First-principles data

compound & symmetry & system & theory & remark & result & observed \\
\hline
huanzalaite (MgWO4) & - & (0 1 0)-oriented surface, 11.5 Å film & r²SCAN & - & ionization energy 7.31 eV & - \\
LiSbSn2O6 & R3 & - & WC & - & calculated maximum bandgap in the neighbourhood of the Fermi energy 1.394 eV; calculated highest occupied to lowest unoccupied eigenvalue gap 1.394 eV & - \\
TbLaTe6 (terbium lanthanum telluride) & Amm2 & two-dimensional crystal, 2 layers & PBE+D3(BJ) & not the ground state; doubtful & work function Φ 4.81 eV & - \\
intermetallic AuZnPt4 & Pm & - & PET-OMAD-S (machine-learned potential) & - & volume per atom 15.1 Å³ per atom & - \\
intermetallic RhCo & P-6m2 & - & SevenNet-l3i5 (machine-learned potential) & - & volume per atom 12.6 Å³ per atom & - \\
TaMo3N4 & P-3m1 & (10-10) surface, 7.4 Å film & WC & - & work function Φ 4.42 eV & - \\
zinc-blende AlAs & F-43m & Ga substituting for Al, 1 in 27 & WC & - & calculated maximum bandgap in the neighbourhood of the Fermi energy 1.374 eV; calculated highest occupied to lowest unoccupied eigenvalue gap 1.374 eV & undoped AlAs (F-43m): band gap 2.17 eV (300 K, indirect) \\
HfSeS & Cm & two-dimensional crystal, 2 layers & r2SCAN+D3(BJ) & - & ionization energy 6.24 eV & - \\
intermetallic Cu2Al3(0001) surface & P-3m1 & 5.1 Å film & PET-OMAD-S (machine-learned potential) & - & surface energy per unit area 1.21 J/m2 & - \\
Zn2SeTe(11-20) surface & P3m1 & 8.2 Å film & WC & doubtful: it includes the strain energy of another functional's geometry & surface energy per unit area 0.27 J/m2 & - \\
HfSn3Se8 (hafnium tin selenide) & P-3m1 & two-dimensional crystal, 3 layers & r2SCAN+rVV10 & - & ionization energy 6.30 eV & - \\
chalcopyrite ZnSnP2(1 1 0) surface & - & 8.0 Å film & GGA-PBE & - & calculated band gap E_g 0.70 eV & ZnSnP2 (chalcopyrite, I-42d): band gap 1.45 eV (300 K, direct, undoped) \\